Calculated properties

Within ωB97M-V//ωB97X-D3(BJ), Cl⁻ production by DEA to gas-phase AlCl(NH3) with Al(NH3) as the neutral fragment (remark: not checked against measurements; a structure keeps a stray imaginary mode) is found to have a thermochemical threshold at 0 K of 1.68 eV.